Relaxed structures from a DFT study of F at the coincidence interface of Cu(111) with two sheets of graphene

They can include metastable forms and reference structures, such as a clean host or a free molecule. Learned potentials proposed many of the starting structures, and made any amorphous part.

A periodic cell (Cu108F), relaxed in r2SCAN+rVV10:
109
Lattice="10.6787 0 0 0 10.6787 0 0 0 10.6787" pbc="T T T"
F 0.891 0.899 0.892
Cu 3.585 1.79 1.788
Cu 7.12 1.786 1.783
Cu 1.791 3.589 1.791
Cu 5.353 3.572 1.788
Cu 8.825 3.636 1.782
Cu 10.676 5.342 1.783
Cu 3.57 5.358 1.79
Cu 7.102 5.357 1.786
Cu 1.783 7.123 1.783
Cu 5.357 7.105 1.787
Cu 8.889 7.106 1.789
Cu 3.635 8.828 1.781
Cu 7.105 8.892 1.789
Cu 10.668 8.875 1.79
Cu 5.339 10.678 1.783
Cu 8.874 10.673 1.79
Cu 10.463 1.998 2
Cu 1.992 10.461 1.995
Cu 3.632 0.003 3.633
Cu 1.79 1.791 3.587
Cu 5.353 1.791 3.569
Cu 8.824 1.785 3.635
Cu -0.001 3.637 3.636
Cu 3.56 3.562 3.562
Cu 7.103 3.578 3.576
Cu 5.339 5.343 3.568
Cu 1.789 5.357 3.57
Cu 8.883 5.358 3.577
Cu 3.575 7.108 3.576
Cu 7.12 7.122 3.569
Cu 10.67 7.107 3.57
Cu 1.781 8.828 3.636
Cu 5.355 8.887 3.576
Cu 8.898 8.9 3.562
Cu 7.105 10.673 3.569
Cu 10.669 10.67 3.587
Cu 1.782 -0.001 5.339
Cu 10.677 1.785 5.339
Cu 5.339 3.57 5.34
Cu 3.569 5.342 5.339
Cu 7.113 5.347 5.345
Cu 5.345 7.118 5.345
Cu 8.89 7.122 5.34
Cu 7.119 8.893 5.34
Cu 3.568 1.792 5.355
Cu 7.103 1.788 5.356
Cu 1.789 3.572 5.354
Cu 8.883 3.578 5.355
Cu 10.673 5.359 5.357
Cu 1.786 7.106 5.357
Cu 3.575 8.886 5.355
Cu 10.67 8.892 5.356
Cu 5.355 10.676 5.355
Cu 8.89 10.671 5.356
Cu 10.677 0.001 7.12
Cu 1.782 1.786 7.119
Cu 5.356 1.788 7.103
Cu 8.891 1.791 7.105
Cu 3.576 3.579 7.103
Cu 7.12 3.57 7.12
Cu 10.669 3.571 7.103
Cu 5.346 5.348 7.114
Cu 8.891 5.342 7.119
Cu 1.786 5.358 7.102
Cu 3.569 7.122 7.119
Cu 7.115 7.117 7.114
Cu 10.673 7.106 7.104
Cu 1.788 8.892 7.104
Cu 5.34 8.894 7.119
Cu 8.884 8.886 7.105
Cu 3.568 10.672 7.104
Cu 7.104 10.676 7.104
Cu 8.828 0.002 8.826
Cu 3.634 1.784 8.823
Cu 1.782 3.636 8.824
Cu 10.677 8.828 8.825
Cu 7.105 1.791 8.89
Cu 10.669 1.792 8.872
Cu 5.355 3.578 8.883
Cu 8.898 3.563 8.898
Cu 7.119 5.342 8.891
Cu 3.576 5.358 8.882
Cu 10.67 5.356 8.889
Cu 1.789 7.107 8.889
Cu 5.34 7.123 8.89
Cu 8.884 7.106 8.883
Cu 3.561 8.9 8.897
Cu 7.106 8.887 8.884
Cu 1.79 10.673 8.873
Cu 5.355 10.671 8.889
Cu 1.996 1.998 10.46
Cu 10.466 10.465 10.465
Cu 7.121 0 10.676
Cu 5.339 1.785 10.676
Cu 8.873 1.792 10.67
Cu 3.634 3.637 10.677
Cu 7.104 3.571 10.67
Cu 10.671 3.589 10.67
Cu 1.783 5.342 10.676
Cu 5.356 5.359 10.673
Cu 8.889 5.356 10.67
Cu 3.57 7.107 10.67
Cu 7.104 7.106 10.673
Cu 10.675 7.122 10.675
Cu 8.826 8.828 10.677
Cu 1.789 8.875 10.668
Cu 5.356 8.892 10.67
Cu 3.586 10.67 10.67

A periodic cell (Cu107F), relaxed in r2SCAN+rVV10:
108
Lattice="10.6787 0 0 0 10.6787 0 0 0 10.6787" pbc="T T T"
Cu 3.563 0.009 0
Cu 10.676 0.004 0
Cu 1.777 1.783 0
Cu 5.339 1.787 0.002
Cu 8.902 1.79 0.001
Cu 0.004 3.57 0.001
Cu 3.553 3.567 0
Cu 7.119 3.551 0.002
Cu 1.778 5.346 0
Cu 5.338 5.337 0
Cu 8.897 5.34 0
Cu 0.003 7.119 0
Cu 3.555 7.116 0
Cu 1.781 8.904 0.001
Cu 5.307 8.885 0
Cu 8.929 8.878 -0.001
Cu 1.778 0.005 1.779
Cu 5.325 0.011 1.794
Cu 8.914 0.011 1.797
Cu 3.56 1.784 1.776
Cu 7.12 1.787 1.783
Cu 10.674 1.783 1.776
Cu 1.778 3.561 1.78
Cu 5.341 3.559 1.779
Cu 8.896 3.56 1.779
Cu 3.56 5.339 1.781
Cu 7.118 5.34 1.779
Cu 10.677 5.341 1.781
Cu 1.78 7.122 1.781
Cu 5.339 7.122 1.779
Cu 8.896 7.122 1.78
Cu 0 8.905 1.781
Cu 3.559 8.906 1.781
Cu 7.115 8.882 1.81
Cu 0.004 0.006 3.566
Cu 3.554 0.005 3.566
Cu 7.118 0.004 3.557
Cu 1.778 1.784 3.559
Cu 5.342 1.783 3.558
Cu 8.893 1.783 3.558
Cu 3.559 3.561 3.559
Cu 7.118 3.568 3.566
Cu 10.676 3.562 3.559
Cu 1.778 5.342 3.56
Cu 5.338 5.342 3.559
Cu 8.898 5.341 3.559
Cu 3.559 7.121 3.56
Cu 7.119 7.119 3.565
Cu 10.677 7.122 3.56
Cu 1.779 8.902 3.559
Cu 5.338 8.904 3.561
Cu 8.899 8.906 3.561
Cu 1.778 0.004 5.34
Cu 5.341 0.004 5.34
Cu 8.895 0.006 5.338
Cu 3.561 1.784 5.34
Cu 7.117 1.783 5.338
Cu 10.676 1.785 5.34
Cu 1.779 3.563 5.34
Cu 5.338 3.561 5.339
Cu 8.898 3.56 5.338
Cu 3.558 5.342 5.339
Cu 7.118 5.346 5.34
Cu 10.678 5.342 5.34
Cu 1.779 7.122 5.34
Cu 5.338 7.123 5.341
Cu 8.898 7.122 5.34
Cu 3.56 8.901 5.339
Cu 7.118 8.905 5.341
Cu 10.676 8.902 5.339
Cu 0.004 0.005 7.113
Cu 3.553 0.004 7.113
Cu 7.117 0.009 7.122
Cu 1.78 1.784 7.121
Cu 5.341 1.782 7.121
Cu 8.894 1.785 7.12
Cu 3.56 3.561 7.12
Cu 7.116 3.567 7.113
Cu 10.677 3.562 7.119
Cu 1.78 5.342 7.119
Cu 5.337 5.34 7.12
Cu 8.898 5.339 7.12
Cu -0.001 7.122 7.119
Cu 3.56 7.122 7.12
Cu 7.117 7.118 7.115
Cu 1.78 8.902 7.12
Cu 5.338 8.906 7.119
Cu 8.898 8.906 7.119
Cu 1.78 0.005 8.9
Cu 5.324 0.013 8.885
Cu 8.913 0.012 8.881
Cu 3.56 1.784 8.903
Cu 7.118 1.788 8.898
Cu 10.675 1.783 8.902
Cu 1.778 3.562 8.899
Cu 5.341 3.558 8.902
Cu 8.896 3.559 8.901
Cu 3.56 5.34 8.898
Cu 7.117 5.337 8.899
Cu 10.676 5.341 8.898
Cu 1.781 7.122 8.899
Cu 5.339 7.121 8.9
Cu 8.895 7.122 8.898
Cu 0 8.904 8.898
Cu 3.561 8.906 8.899
Cu 7.114 8.883 8.867
Cu 7.115 7.111 10.677
F 7.165 10.347 10.674

A periodic cell (Cu107F), relaxed in r2SCAN+rVV10:
108
Lattice="10.6787 0 0 0 10.6787 0 0 0 10.6787" pbc="T T T"
F 7.081 0.344 0.024
Cu 1.777 1.776 0.013
Cu 5.308 1.801 0.014
Cu 8.93 1.795 0.013
Cu 0.003 3.563 0.014
Cu 3.555 3.561 0.013
Cu 7.122 3.57 0.015
Cu 1.78 5.334 0.013
Cu 5.34 5.34 0.013
Cu 8.899 5.343 0.014
Cu 0.006 7.113 0.014
Cu 3.554 7.11 0.013
Cu 7.118 7.129 0.012
Cu 1.782 8.897 0.014
Cu 5.335 8.89 0.013
Cu 8.898 8.893 0.012
Cu 3.562 10.676 0.014
Cu 10.674 10.671 0.013
Cu 3.559 1.776 1.794
Cu 7.123 1.798 1.827
Cu 10.676 1.774 1.794
Cu 1.778 3.558 1.794
Cu 5.342 3.558 1.794
Cu 8.898 3.559 1.793
Cu 3.561 5.338 1.794
Cu 7.12 5.343 1.793
Cu 10.677 5.34 1.794
Cu 1.78 7.118 1.794
Cu 5.341 7.121 1.791
Cu 8.896 7.122 1.791
Cu 3.562 8.896 1.79
Cu 7.118 8.892 1.795
Cu 10.677 8.896 1.789
Cu 1.778 10.675 1.792
Cu 5.323 10.667 1.812
Cu 8.913 10.667 1.808
Cu 1.779 1.778 3.573
Cu 5.339 1.774 3.574
Cu 8.899 1.774 3.574
Cu 3.559 3.558 3.573
Cu 7.12 3.562 3.578
Cu 10.677 3.558 3.573
Cu 1.779 5.338 3.573
Cu 5.338 5.341 3.573
Cu 8.9 5.34 3.572
Cu 3.559 7.118 3.573
Cu 7.121 7.113 3.58
Cu 10.677 7.119 3.573
Cu 1.779 8.896 3.572
Cu 5.343 8.895 3.572
Cu 8.896 8.898 3.572
Cu 0.005 10.676 3.579
Cu 3.554 10.675 3.579
Cu 7.12 10.671 3.571
Cu 3.561 1.778 5.353
Cu 7.119 1.775 5.352
Cu 10.677 1.779 5.353
Cu 1.78 3.558 5.353
Cu 5.339 3.558 5.353
Cu 8.899 3.557 5.352
Cu 0 5.338 5.353
Cu 3.559 5.338 5.353
Cu 7.119 5.334 5.353
Cu 1.78 7.117 5.353
Cu 5.339 7.12 5.354
Cu 8.899 7.119 5.353
Cu 3.561 8.895 5.353
Cu 7.12 8.897 5.354
Cu 10.676 8.896 5.353
Cu 1.78 10.676 5.353
Cu 5.342 10.674 5.354
Cu 8.896 10.676 5.352
Cu 1.78 1.778 7.134
Cu 5.338 1.774 7.132
Cu 8.899 1.776 7.132
Cu 0 3.559 7.132
Cu 3.56 3.558 7.133
Cu 7.118 3.561 7.128
Cu 1.78 5.338 7.133
Cu 5.339 5.339 7.133
Cu 8.899 5.338 7.133
Cu -0.001 7.119 7.133
Cu 3.561 7.118 7.133
Cu 7.119 7.112 7.127
Cu 1.78 8.896 7.134
Cu 5.344 8.897 7.135
Cu 8.895 8.897 7.135
Cu 0.005 10.674 7.126
Cu 3.554 10.674 7.127
Cu 7.119 10.676 7.136
Cu -0.001 1.774 8.911
Cu 3.559 1.775 8.912
Cu 7.122 1.798 8.882
Cu 1.778 3.558 8.912
Cu 5.341 3.558 8.913
Cu 8.898 3.558 8.914
Cu 3.56 5.339 8.911
Cu 7.119 5.34 8.913
Cu 10.677 5.341 8.911
Cu 1.781 7.119 8.912
Cu 5.342 7.12 8.914
Cu 8.895 7.121 8.913
Cu 3.563 8.897 8.916
Cu 7.117 8.893 8.91
Cu 10.677 8.896 8.916
Cu 1.781 10.675 8.914
Cu 5.324 10.669 8.895
Cu 8.912 10.668 8.899

A periodic cell (C52Cu84F), relaxed in r2SCAN+rVV10 with the first 38 atoms held:
137
Lattice="7.5521 4.3602 0 -7.5521 4.3602 0 0 0 22.0995" pbc="T T T"
C -0.976 0.972 15.995
C 1.734 1.643 15.992
C 3.09 1.979 15.993
C -0.589 2.314 15.988
C 0.766 2.649 15.987
C -2.912 2.985 15.992
C -1.557 3.321 15.987
C 3.477 3.32 15.992
C -5.236 3.655 15.992
C 4.833 3.656 15.995
C -3.881 3.991 15.993
C 1.154 3.991 15.98
C 2.509 4.326 15.987
C -6.204 4.662 15.993
C -1.17 4.662 15.98
C 0.186 4.997 15.978
C 5.22 4.997 15.995
C -3.493 5.333 15.992
C -2.138 5.668 15.987
C 2.897 5.668 15.988
C 4.252 6.003 15.995
C 0.573 6.339 15.98
C 1.929 6.674 15.987
C -1.75 7.01 15.988
C -0.395 7.345 15.987
C -0.008 8.686 15.992
Cu -1.072 1.363 19.25
Cu 5.219 3.543 19.25
Cu 3.962 5.725 19.25
Cu 1.446 1.365 19.251
Cu -4.851 3.544 19.251
Cu -2.331 3.541 19.253
Cu 0.188 3.544 19.256
Cu 2.705 3.545 19.253
Cu -3.59 5.722 19.251
Cu -1.074 5.722 19.256
Cu 1.443 5.726 19.256
Cu 0.183 7.905 19.253
Cu -2.326 2.092 1.213
Cu 0.189 2.092 1.215
Cu 2.704 2.092 1.214
Cu -6.104 4.273 1.214
Cu -3.587 4.275 1.214
Cu -1.071 4.272 1.214
Cu 1.449 4.272 1.213
Cu 3.965 4.274 1.213
Cu 6.48 4.272 1.213
Cu -2.33 6.454 1.215
Cu 0.188 6.455 1.213
Cu 2.708 6.454 1.214
Cu -1.071 1.363 3.259
Cu 1.446 1.362 3.26
Cu -4.845 3.547 3.26
Cu -2.332 3.544 3.259
Cu 0.187 3.545 3.252
Cu 2.706 3.545 3.258
Cu 5.219 3.547 3.259
Cu -3.591 5.727 3.26
Cu -1.073 5.725 3.253
Cu 1.447 5.726 3.252
Cu 3.965 5.728 3.259
Cu 0.186 7.907 3.258
Cu 0.186 0.636 5.311
Cu -3.59 2.819 5.313
Cu -1.071 2.817 5.295
Cu 1.442 2.818 5.296
Cu 3.96 2.819 5.311
Cu -4.849 4.999 5.311
Cu -2.332 5 5.296
Cu 0.186 4.998 5.291
Cu 2.702 5 5.295
Cu 5.221 4.998 5.309
Cu -1.074 7.176 5.295
Cu 1.445 7.178 5.296
Cu -2.316 2.096 7.339
Cu 0.189 2.083 7.342
Cu 2.693 2.095 7.343
Cu -6.1 4.263 7.343
Cu -3.58 4.284 7.343
Cu -1.066 4.275 7.336
Cu 1.443 4.276 7.337
Cu 3.957 4.283 7.34
Cu 6.478 4.261 7.34
Cu 0.189 6.449 7.337
Cu -2.338 6.458 7.342
Cu 2.714 6.459 7.344
Cu 0.187 3.422 9.335
Cu -1.18 5.789 9.334
Cu 1.556 5.789 9.339
Cu -1.083 1.343 9.38
Cu 1.458 1.343 9.387
Cu -2.357 3.531 9.357
Cu 2.732 3.532 9.357
Cu -4.833 3.568 9.387
Cu 5.208 3.569 9.381
Cu -3.615 5.728 9.386
Cu 3.991 5.728 9.38
Cu 0.189 7.937 9.357
F 0.186 5.001 10.553
C 0.304 1.301 12.732
C 1.659 1.637 12.725
C -2.019 1.973 12.737
C -4.344 2.643 12.737
C -2.988 2.978 12.735
C 3.402 3.315 12.735
C -5.312 3.649 12.727
C 6.113 3.984 12.735
C 7.468 4.32 12.733
C 3.789 4.656 12.741
C -4.924 4.991 12.705
C 5.145 4.991 12.721
C -3.569 5.327 12.721
C -3.182 6.668 12.729
C -0.664 2.309 12.765
C 2.045 2.98 12.763
C -0.277 3.648 12.84
C 1.079 3.984 12.846
C -2.599 4.321 12.755
C -1.246 4.655 12.834
C 2.819 5.662 12.774
C -0.859 5.998 12.838
C 0.498 6.333 12.844
C -1.825 7.002 12.762
C 0.884 7.672 12.762
C 1.467 5.327 12.851
Cu 0.184 0.636 21.275
Cu -3.591 2.817 21.275
Cu -1.073 2.816 21.274
Cu 1.443 2.816 21.275
Cu 3.96 2.816 21.275
Cu -4.85 4.997 21.274
Cu -2.333 4.997 21.275
Cu 0.184 4.997 21.279
Cu 2.702 4.998 21.275
Cu 5.219 4.997 21.272
Cu -1.076 7.177 21.274
Cu 1.443 7.177 21.275

A periodic cell (C52Cu84F), relaxed in r2SCAN+rVV10 with the first 38 atoms held:
137
Lattice="7.5521 4.3602 0 -7.5521 4.3602 0 0 0 22.0995" pbc="T T T"
C -0.976 0.972 15.995
C 1.734 1.643 15.992
C 3.09 1.979 15.993
C -0.589 2.314 15.988
C 0.766 2.649 15.987
C -2.912 2.985 15.992
C -1.557 3.321 15.987
C 3.477 3.32 15.992
C -5.236 3.655 15.992
C 4.833 3.656 15.995
C -3.881 3.991 15.993
C 1.154 3.991 15.98
C 2.509 4.326 15.987
C -6.204 4.662 15.993
C -1.17 4.662 15.98
C 0.186 4.997 15.978
C 5.22 4.997 15.995
C -3.493 5.333 15.992
C -2.138 5.668 15.987
C 2.897 5.668 15.988
C 4.252 6.003 15.995
C 0.573 6.339 15.98
C 1.929 6.674 15.987
C -1.75 7.01 15.988
C -0.395 7.345 15.987
C -0.008 8.686 15.992
Cu -1.072 1.363 19.25
Cu 5.219 3.543 19.25
Cu 3.962 5.725 19.25
Cu 1.446 1.365 19.251
Cu -4.851 3.544 19.251
Cu -2.331 3.541 19.253
Cu 0.188 3.544 19.256
Cu 2.705 3.545 19.253
Cu -3.59 5.722 19.251
Cu -1.074 5.722 19.256
Cu 1.443 5.726 19.256
Cu 0.183 7.905 19.253
Cu -2.333 2.096 1.212
Cu 0.187 2.096 1.212
Cu 2.704 2.098 1.213
Cu -6.11 4.277 1.214
Cu -3.592 4.277 1.215
Cu -1.073 4.278 1.213
Cu 1.446 4.278 1.214
Cu 3.965 4.276 1.213
Cu 6.479 4.276 1.214
Cu -2.333 6.455 1.214
Cu 0.187 6.457 1.214
Cu 2.704 6.46 1.213
Cu -1.077 1.371 3.252
Cu 1.442 1.371 3.258
Cu 5.218 3.549 3.259
Cu -4.855 3.553 3.26
Cu -2.336 3.551 3.252
Cu 0.184 3.552 3.252
Cu 2.702 3.554 3.26
Cu -3.596 5.734 3.259
Cu -1.077 5.733 3.258
Cu 1.444 5.733 3.26
Cu 3.957 5.731 3.258
Cu 0.183 7.909 3.26
Cu 0.177 0.647 5.296
Cu -3.596 2.828 5.295
Cu -1.079 2.827 5.291
Cu 1.437 2.828 5.296
Cu 3.956 2.825 5.31
Cu -4.857 5.008 5.31
Cu -2.339 5.004 5.295
Cu 0.181 5.005 5.296
Cu 2.697 5.007 5.313
Cu 5.216 5.006 5.295
Cu -1.078 7.185 5.311
Cu 1.438 7.187 5.31
Cu -2.332 2.105 7.335
Cu 0.176 2.107 7.338
Cu 2.691 2.114 7.341
Cu -6.126 4.287 7.341
Cu -3.606 4.289 7.34
Cu -1.077 4.278 7.337
Cu 1.449 4.289 7.345
Cu 3.97 4.285 7.34
Cu 6.475 4.275 7.343
Cu -2.341 6.451 7.341
Cu 0.187 6.453 7.342
Cu 2.706 6.474 7.341
Cu -1.081 1.255 9.339
Cu -2.454 3.623 9.329
Cu 0.29 3.621 9.34
Cu 1.463 1.366 9.357
Cu 5.204 3.533 9.38
Cu -4.886 3.561 9.383
Cu 2.725 3.56 9.384
Cu 3.929 5.722 9.355
Cu -3.613 5.762 9.384
Cu -1.077 5.768 9.356
Cu 1.454 5.76 9.385
Cu 0.191 7.896 9.383
F -1.094 2.849 10.55
C 1.715 1.672 12.749
C -4.286 2.677 12.739
C 2.102 3.013 12.745
C 3.458 3.349 12.712
C -5.255 3.684 12.71
C 3.846 4.691 12.739
C -4.869 5.025 12.711
C -3.512 5.359 12.716
C 1.521 5.361 12.731
C 2.877 5.696 12.731
C -0.802 6.029 12.733
C 0.553 6.367 12.719
C -3.126 6.702 12.706
C -1.77 7.037 12.715
C 0.941 7.709 12.708
C 0.359 1.337 12.814
C -2.931 3.011 12.813
C 1.132 4.019 12.784
C 6.169 4.019 12.751
C -2.544 4.353 12.782
C 7.525 4.355 12.754
C -1.188 4.688 12.806
C 5.202 5.027 12.79
C -1.963 2.005 12.875
C -0.606 2.34 12.908
C -0.219 3.684 12.87
Cu 0.182 0.639 21.273
Cu -3.594 2.819 21.273
Cu -1.076 2.818 21.276
Cu 1.442 2.82 21.275
Cu 3.96 2.818 21.274
Cu -4.853 4.999 21.275
Cu -2.336 4.997 21.275
Cu 0.183 4.998 21.277
Cu 2.702 5 21.276
Cu 5.219 4.999 21.272
Cu -1.077 7.178 21.276
Cu 1.441 7.18 21.275

A periodic cell (C52Cu84F), relaxed in r2SCAN+rVV10 with the first 38 atoms held:
137
Lattice="7.5521 4.3602 0 -7.5521 4.3602 0 0 0 22.0995" pbc="T T T"
C -0.976 0.972 15.995
C 1.734 1.643 15.992
C 3.09 1.979 15.993
C -0.589 2.314 15.988
C 0.766 2.649 15.987
C -2.912 2.985 15.992
C -1.557 3.321 15.987
C 3.477 3.32 15.992
C -5.236 3.655 15.992
C 4.833 3.656 15.995
C -3.881 3.991 15.993
C 1.154 3.991 15.98
C 2.509 4.326 15.987
C -6.204 4.662 15.993
C -1.17 4.662 15.98
C 0.186 4.997 15.978
C 5.22 4.997 15.995
C -3.493 5.333 15.992
C -2.138 5.668 15.987
C 2.897 5.668 15.988
C 4.252 6.003 15.995
C 0.573 6.339 15.98
C 1.929 6.674 15.987
C -1.75 7.01 15.988
C -0.395 7.345 15.987
C -0.008 8.686 15.992
Cu -1.072 1.363 19.25
Cu 5.219 3.543 19.25
Cu 3.962 5.725 19.25
Cu 1.446 1.365 19.251
Cu -4.851 3.544 19.251
Cu -2.331 3.541 19.253
Cu 0.188 3.544 19.256
Cu 2.705 3.545 19.253
Cu -3.59 5.722 19.251
Cu -1.074 5.722 19.256
Cu 1.443 5.726 19.256
Cu 0.183 7.905 19.253
Cu -2.325 2.101 1.214
Cu 0.19 2.102 1.214
Cu 2.709 2.103 1.214
Cu -6.1 4.286 1.213
Cu -3.585 4.282 1.212
Cu -1.065 4.282 1.213
Cu 1.451 4.284 1.214
Cu 3.967 4.281 1.213
Cu 6.487 4.283 1.212
Cu -2.325 6.464 1.212
Cu 0.194 6.464 1.214
Cu 2.712 6.463 1.213
Cu -1.066 1.377 3.259
Cu 1.449 1.382 3.259
Cu -4.844 3.559 3.258
Cu -2.325 3.559 3.252
Cu 0.193 3.559 3.257
Cu 2.707 3.562 3.259
Cu 5.227 3.562 3.257
Cu -3.584 5.74 3.251
Cu -1.065 5.741 3.251
Cu 1.453 5.743 3.259
Cu 3.969 5.737 3.259
Cu 0.196 7.922 3.258
Cu 0.193 0.659 5.309
Cu -3.581 2.837 5.295
Cu -1.068 2.838 5.296
Cu 1.45 2.84 5.31
Cu 3.968 2.836 5.293
Cu -4.841 5.02 5.295
Cu -2.324 5.018 5.29
Cu 0.192 5.019 5.295
Cu 2.71 5.018 5.309
Cu 5.229 5.017 5.311
Cu -1.065 7.197 5.294
Cu 1.453 7.199 5.312
Cu -2.32 2.109 7.344
Cu 0.185 2.12 7.341
Cu 2.705 2.123 7.34
Cu -6.086 4.309 7.341
Cu -3.574 4.299 7.336
Cu -1.066 4.3 7.337
Cu 1.448 4.308 7.341
Cu 3.969 4.285 7.339
Cu 6.497 4.287 7.34
Cu -2.32 6.473 7.333
Cu 0.208 6.485 7.341
Cu 2.728 6.48 7.34
Cu -2.322 3.453 9.342
Cu -3.69 5.816 9.329
Cu -0.946 5.821 9.331
Cu -1.05 1.373 9.38
Cu 1.429 1.399 9.384
Cu -4.862 3.559 9.359
Cu 0.222 3.562 9.356
Cu 2.7 3.596 9.381
Cu 5.235 3.605 9.351
Cu 3.963 5.729 9.38
Cu 1.485 5.756 9.384
Cu 0.216 7.96 9.385
F -2.313 5.056 10.55
C 0.26 1.244 12.707
C 1.616 1.58 12.722
C -0.708 2.251 12.745
C 2.002 2.922 12.72
C 3.359 3.255 12.737
C -5.356 3.592 12.741
C 1.034 3.928 12.729
C 6.068 3.926 12.729
C 3.746 4.598 12.719
C 5.101 4.934 12.725
C 1.422 5.27 12.723
C 2.778 5.605 12.714
C 0.452 6.275 12.746
C 0.841 7.617 12.716
C -0.128 8.623 12.71
C -2.063 1.916 12.757
C -4.387 2.587 12.752
C -3.031 2.923 12.811
C -0.322 3.594 12.781
C -4.967 4.934 12.77
C -0.902 5.939 12.821
C -3.227 6.609 12.809
C -1.871 6.945 12.794
C -2.645 4.261 12.897
C -1.288 4.597 12.873
C -3.614 5.268 12.858
Cu 0.187 0.642 21.273
Cu -3.59 2.821 21.273
Cu -1.073 2.821 21.274
Cu 1.445 2.822 21.276
Cu 3.962 2.82 21.273
Cu -4.848 5.003 21.273
Cu -2.332 5.001 21.277
Cu 0.186 5.003 21.277
Cu 2.704 5.002 21.274
Cu 5.221 5.001 21.273
Cu -1.072 7.182 21.274
Cu 1.445 7.184 21.277

A periodic cell (C52Cu84F), relaxed in r2SCAN+rVV10 with the first 38 atoms held:
137
Lattice="7.5521 4.3602 0 -7.5521 4.3602 0 0 0 22.0995" pbc="T T T"
C -0.976 0.972 15.995
C 1.734 1.643 15.992
C 3.09 1.979 15.993
C -0.589 2.314 15.988
C 0.766 2.649 15.987
C -2.912 2.985 15.992
C -1.557 3.321 15.987
C 3.477 3.32 15.992
C -5.236 3.655 15.992
C 4.833 3.656 15.995
C -3.881 3.991 15.993
C 1.154 3.991 15.98
C 2.509 4.326 15.987
C -6.204 4.662 15.993
C -1.17 4.662 15.98
C 0.186 4.997 15.978
C 5.22 4.997 15.995
C -3.493 5.333 15.992
C -2.138 5.668 15.987
C 2.897 5.668 15.988
C 4.252 6.003 15.995
C 0.573 6.339 15.98
C 1.929 6.674 15.987
C -1.75 7.01 15.988
C -0.395 7.345 15.987
C -0.008 8.686 15.992
Cu -1.072 1.363 19.25
Cu 5.219 3.543 19.25
Cu 3.962 5.725 19.25
Cu 1.446 1.365 19.251
Cu -4.851 3.544 19.251
Cu -2.331 3.541 19.253
Cu 0.188 3.544 19.256
Cu 2.705 3.545 19.253
Cu -3.59 5.722 19.251
Cu -1.074 5.722 19.256
Cu 1.443 5.726 19.256
Cu 0.183 7.905 19.253
Cu -2.328 2.095 1.213
Cu 0.192 2.095 1.215
Cu 2.711 2.093 1.215
Cu -6.104 4.276 1.215
Cu -3.588 4.272 1.215
Cu -1.068 4.273 1.216
Cu 1.45 4.276 1.216
Cu 3.965 4.273 1.214
Cu 6.485 4.273 1.213
Cu -2.327 6.452 1.217
Cu 0.187 6.454 1.216
Cu 2.706 6.455 1.216
Cu -1.069 1.367 3.253
Cu 1.45 1.369 3.262
Cu -4.849 3.549 3.262
Cu -2.329 3.548 3.26
Cu 0.192 3.547 3.262
Cu 2.705 3.546 3.261
Cu 5.223 3.546 3.254
Cu -3.587 5.724 3.262
Cu -1.069 5.723 3.262
Cu 1.445 5.729 3.263
Cu 3.964 5.727 3.254
Cu 0.19 7.906 3.26
Cu 0.187 0.641 5.299
Cu -3.589 2.817 5.299
Cu -1.069 2.818 5.298
Cu 1.448 2.82 5.316
Cu 3.966 2.819 5.298
Cu -4.846 4.999 5.313
Cu -2.329 4.997 5.314
Cu 0.188 5 5.313
Cu 2.706 5.002 5.298
Cu 5.223 5 5.294
Cu -1.073 7.18 5.298
Cu 1.445 7.181 5.314
Cu -2.325 2.089 7.34
Cu 0.202 2.101 7.347
Cu 2.723 2.097 7.345
Cu -6.109 4.286 7.345
Cu -3.59 4.262 7.345
Cu -1.062 4.263 7.345
Cu 1.459 4.286 7.345
Cu 3.972 4.278 7.34
Cu 6.48 4.278 7.34
Cu -2.326 6.443 7.346
Cu 0.178 6.457 7.345
Cu 2.699 6.461 7.346
Cu -0.953 1.434 9.341
Cu 5.224 3.417 9.338
Cu 3.854 5.793 9.339
Cu 1.48 1.373 9.389
Cu 2.684 3.533 9.361
Cu -4.862 3.572 9.389
Cu -2.326 3.577 9.359
Cu 0.208 3.572 9.389
Cu -3.596 5.7 9.389
Cu -1.055 5.702 9.388
Cu 1.421 5.731 9.388
Cu 0.217 7.895 9.359
F 5.229 5.001 10.549
C 1.735 1.672 12.704
C 2.124 3.014 12.722
C -5.235 3.684 12.703
C -0.201 3.684 12.721
C 1.155 4.019 12.715
C -2.524 4.354 12.72
C -1.169 4.692 12.714
C -4.848 5.026 12.693
C -3.492 5.362 12.703
C 1.544 5.361 12.721
C -0.781 6.034 12.722
C 0.575 6.368 12.716
C 0.961 7.71 12.722
C 0.38 1.337 12.756
C -0.59 2.342 12.785
C -4.266 2.678 12.755
C -2.91 3.012 12.78
C 3.48 3.351 12.783
C 7.543 4.355 12.783
C 2.9 5.695 12.785
C -3.104 6.704 12.757
C -1.749 7.041 12.787
C -1.943 2.007 12.866
C 6.19 4.02 12.87
C 3.866 4.691 12.868
C 5.222 5.026 12.934
Cu 0.185 0.639 21.274
Cu -3.593 2.816 21.274
Cu -1.073 2.816 21.276
Cu 1.446 2.818 21.278
Cu 3.963 2.816 21.274
Cu -4.85 4.997 21.274
Cu -2.333 4.995 21.277
Cu 0.185 4.997 21.278
Cu 2.704 4.998 21.275
Cu 5.22 4.997 21.275
Cu -1.075 7.177 21.275
Cu 1.442 7.179 21.277
